[SevenNet-0 (machine-learned potential)] La3Zn2Hg4 (C2/m) (remark: without LO-TO splitting): highest zone-center phonon frequency = 127 cm⁻¹
[MACE-MPA-0+D3(BJ) (machine-learned potential)] RbIrS2 (P-3m1) (remark: without LO-TO splitting): highest zone-center phonon frequency = 348 cm⁻¹
[r2SCAN+D3(BJ)] Cs2UO4 (I4/mmm) (remark: without LO-TO splitting): highest zone-center phonon frequency = 670 cm⁻¹
[hybrid DFT (HSE06)] Ti2CoSi2 (P4/mbm) (remark: without LO-TO splitting): highest zone-center phonon frequency = 495 cm⁻¹
[SevenNet-l3i5 (machine-learned potential)] Sr6ZnAl (Cmmm) (remark: without LO-TO splitting): highest zone-center phonon frequency = 167 cm⁻¹
[PET-OMat-S (machine-learned potential)] LuIn3C3 (P6_3/mmc) (remark: without LO-TO splitting): highest zone-center phonon frequency = 574 cm⁻¹
[PET-OMat-S (machine-learned potential)] EuNiCu2 (R3m) (remark: without LO-TO splitting): highest zone-center phonon frequency = 250 cm⁻¹
[MACE-MPA-0 (machine-learned potential)] RhLi7 (Fm-3m) (remark: without LO-TO splitting): highest zone-center phonon frequency = 416 cm⁻¹